Ru3Mn on amorphous HfO2 / r2SCAN meta-GGA (remark: a learned potential made the glass) / work function of the parted electrode 4.523 eV / unrelaxed work of separation 2.193 J/m²